Crystal & Space group & Method & Result \\
\hline
Ra3PaO6 & R-3 & DFT-r2SCAN & resistivity times mean free path along worst axis 201 ×10⁻¹⁶ Ω m²; spin polarisation of current -100 % \\
NaNiIO6 & P312 & r2SCAN shifted to the HSE06 gap & refractive index at long wavelengths 2.16; electronic permittivity 4.65; refractive index at 589 nm 2.29; birefringence at long wavelengths 0.320; birefringence at 589 nm 0.412; Abbe number 10 \\
monoclinic CuSnF₆ & No. 15 & DFT-r2SCAN & theoretical band gap 1.04 eV \\
3R-CuScO₂ & - & DFT-r2SCAN & mean electron effective mass 0.75 electron masses \\
cubic Ta₂MoRh & No. 225 & DFT-r2SCAN & states at Fermi level with spin-orbit coupling 0.83 per eV per atom \\
UB2O6 & C2/c & r2SCAN shifted to the HSE06 gap + spin-orbit coupling & refractive index at 589 nm (along a) 1.73; refractive index at 589 nm (along b) 1.77; refractive index at 589 nm (perpendicular to the ab plane) 1.83 \\
monoclinic Mn(NH₃)₂Br₂ & No. 12 & r2SCAN+U+rVV10 & quadrupole coupling size (N) 2.84 MHz; highest NQR line (N) 2.16 MHz; field gradient Vzz (Br) -10.1 ×10²¹ V/m²; field gradient's asymmetry (Br) 0.21; quadrupole coupling size (Br) 75.4 MHz; highest NQR line (Br) 38.0 MHz \\
Rb2AuI8 & C2/m & r2SCAN+rVV10 & volume 44.1 Å³ per atom \\
Ca4Ag2Ge & R-3m & DFT-r2SCAN & mean Bader basin volume (Ca) 16.7 Å³; mean Bader basin volume (Ag) 44.6 Å³; mean Bader basin volume (Ge) 37.1 Å³ \\
monoclinic LiPtCl₄ & No. 15 & r2SCAN+rVV10 & cohesive energy with spin-orbit coupling 3.17 eV/atom \\
C10H10N4O4S2 & P21/c & r2SCAN+rVV10 & hole mass (along b) 4.0 m_e; hole mass (at 15° from [10−1]) 6.7 m_e; hole mass (at 34° from [101]) 8.4 m_e \\
tetragonal RaAl₄ & No. 139 & DFT-r2SCAN & electrons per atom (filled shells, Al 3p) 2.3; band centre from the Fermi level (filled shells, Al 3p) -2.88 eV \\
hexagonal Sr₂Pd₆Ge₃ & No. 189 & DFT-r2SCAN & electrons per atom (filled shells, Pd 4d) 9.4; band centre from the Fermi level (filled shells, Pd 4d) -2.95 eV; electrons per atom (filled shells, Ge 4s) 1.5; band centre from the Fermi level (filled shells, Ge 4s) -8.80 eV; electrons per atom (filled shells, Ge 4p) 3.0; band centre from the Fermi level (filled shells, Ge 4p) -3.05 eV \\
monoclinic CeAgF₅ & No. 15 & r2SCAN shifted to the HSE06 gap & refractive index at long wavelengths 1.70; electronic permittivity 2.90; refractive index at 589 nm 1.85; birefringence at long wavelengths 0.333; birefringence at 589 nm 0.535; onset of direct absorption at 1 per μm 2.61 eV \\
Ca2Ag7Al12 & P-6 & DFT-r2SCAN & resistivity times mean free path along worst axis 28.9 ×10⁻¹⁶ Ω m² \\
tetragonal Ba₂Rh₄InSn₃ & No. 115 & DFT-r2SCAN & wavelength (dip in reflectance) 660 nm; reflectance (dip in reflectance) 52 % \\